Calculations on Sc2ZrNiIr2Al3 in Amm2, no. 38 with DFT-r2SCAN yield a colour CIELAB (L*) of 79, a colour CIELAB (a*) of -2, a colour CIELAB (b*) of -1 and a colour CIELAB (C*) of 2.
With DFT-r2SCAN, we obtain for Pd8Cu2Ga in C2/m a unscreened plasma energy of free electrons of 4.09 eV, a least unscreened plasma energy over polarisations of 3.56 eV, a plasmonic quality −ε1/ε2 at 633 nm of 0.54, a sunlight absorbed by an opaque piece of 32 %, a daylight through a 10 nm film of 24 % and a width of hyperbolic range of 0.00 eV.
Calculations on NaFe(SO4)2 in C2/m, no. 12 with r2SCAN+U yield a bulk modulus of 44 GPa.
With DFT-r2SCAN, we obtain for Co3Pt in I4/mmm a formation energy of -0.07 eV per atom.
Calculations on PrMgPt in P-62m, no. 189 with DFT-r2SCAN yield a states at Fermi level with spin-orbit coupling of 0.76 per eV per atom.
With r2SCAN + SOC, we obtain for LiBiIn2O6 in R3 a valence spin splitting of 2 meV, a conduction spin splitting of 0.00 meV and a conduction spin splitting coefficient α of 0.08 eV Å.
With r2SCAN+rVV10, we obtain for VOF3 in P212121 a formation energy of -2.89 eV per atom.
With DFT-r2SCAN, we obtain for Ca2IrPd3Ga4 in P-4m2, no. 115 a field gradient Vzz (Ca) of -0.59 ×10²¹ V/m², a field gradient's asymmetry (Ca) of 0.58, a quadrupole coupling size (Ca) of 0.584 MHz and a highest NQR line (Ca) of 0.121 MHz.